Calculated properties

[DFT-PBE] Be5ZnO6 (P31m): E_f = -2.5 eV atom⁻¹
[DFT-PBEsol] MnP-type ruthenium monophosphide: E_f = -0.6 eV atom⁻¹